Computed values

r²SCAN+rVV10 predicts that Sn₂Ba₆O [P2₁/c] has an elongation of the crystal's equilibrium form of 1.03, a flatness of the Wulff polyhedron of 1.04, a Wulff area fraction of the main facet family of 30 %, a surface energy weighted by Wulff facet area fractions of 0.46 J m⁻², a nanoparticle formation energy (size 5 nm) of -0.973 eV atom⁻¹ and a Wulff shape sphericity Ψ of 0.916. a hydrogen-like model (on r²SCAN+rVV10's band mass) gives an indium atom occupying a silicon lattice site in CdCuAgSiTe₄ [I4̄] (remark: a hydrogen-like estimate) an energy of the defect's acceptor level (E_VBM = 0) of 0.04 eV and a depth of the defect's deepest level from the nearer band edge of 0.04 eV. DFT-r2SCAN gives the (1 1 0) pseudowollastonite-type SrGeO₃ surface a surface energy per unit area of 0.77 J m⁻². r²SCAN, with faces that a learned potential relaxed and DFT didn't predicts that ZrSr₆O₈ [Fm3̄m] has a formation energy of a 5 nm nanoparticle from MLIP-relaxed slabs (no DFT relaxation) of -3.043 eV atom⁻¹.